First-principles data

formula & space group & functional & result \\
\hline
CaLiC$_{2}$N & Cm, no. 8 & r2SCAN+rVV10 & calculated gap's slope with the logarithm of the volume 0.66 eV; gap's slope with pressure -8.7 meV per GPa; calculated least direct gap's slope with the logarithm of the volume -0.70 eV \\
Ba$_{4}$NBr$_{4}$F & I222, no. 23 & r2SCAN meta-GGA & calculated gap's slope with the logarithm of the volume 3.87 eV; gap's slope with pressure -152.8 meV per GPa; calculated least direct gap's slope with the logarithm of the volume 3.49 eV \\
europium(II) sulfate & I4$_{1}$/a, no. 88 & r2SCAN+rVV10 & calculated gap's slope with the logarithm of the volume -2.58 eV; gap's slope with pressure 28.0 meV per GPa; calculated least direct gap's slope with the logarithm of the volume -2.63 eV; growth of the moments for 1% more volume 0.00 % \\
CsSi2O3N & Imma & r2SCAN+rVV10 & calculated gap's slope with the logarithm of the volume -7.64 eV; gap's slope with pressure 147.3 meV per GPa; calculated least direct gap's slope with the logarithm of the volume -7.64 eV \\